crystal  space group  method  density of states within about 0.4 eV of the Fermi level [states/eV per atom]  largest spin moment on one atom [μB]
Fe1 Ir2  Fmmm  WC  1.118  2.025